An Al atom (bonded to 3 Cl, and to 3 O of the surface) of intact adsorbed AlCl3 on hydroxylated MgO(111) surface with 13.1 bridging OH groups per nm² (surface coverage 1.09 nm⁻²) was studied in r²SCAN+rVV10, where its d_Al-Cl equals 2.27 Å, its distance from adsorbate Al to the bonded surface O atom equals 2.00 Å and its height h above the top non-H atom of the adsorbate-free slab equals 1.4 Å.